DFT results

Cu5Al4 [I4/mmm] / EAM (force field) / lowest Γ-point phonon frequency excluding acoustic modes (imaginary reported as negative): 133.9 cm^-1
ordered PbGe0.4Sn0.6 [Imm2], +1% (010) biaxial strain / r2SCAN meta-GGA / atomic volume: 36.3 A^3/atom
L11 PtCu, +0.8% (10-10) biaxial strain / EAM (force field) / atomic volume: 12.9 A^3/atom
NiGaSi2O6 [R3], ordered, space group R3, 46% unlike pairs / MACE-MPA-0 (machine-learned potential) / atomic volume: 10.1 A^3/atom
WSeTe [P63mc] / r2SCAN+D3(BJ) / ΔEf: -0.32 eV atom⁻¹
Ga4AlPN6 [R3] / r2SCAN+rVV10 / electron effective mass: 0.50 m_0
RaCd2P2 [P-3m1] / r2SCAN meta-GGA / a: 4.456 Å / cell parameter along the c axis: 7.800 Å / calculated density: 6.350 g/cm3 / average nearest-neighbor distance: 2.816 Å
Hf2TiMoN2 [Amm2] / r2SCAN meta-GGA / a: 3.160 Å / b-axis length: 7.483 Å / cell parameter along the c axis: 6.961 Å / calculated density: 10.67 g/cm3 / average nearest-neighbor distance: 2.096 Å